Computed values

Crystal; Space group; Method; Average Hg-site bond length (6 nearest neighbors) [Å]
monoclinic ordered HgS₀.₂₅Se₀.₅Te₀.₂₅; Cm; DFT-PBEsol; 3.125
monoclinic HgMgAs₂O₇; C2; DFT-PBEsol; 2.330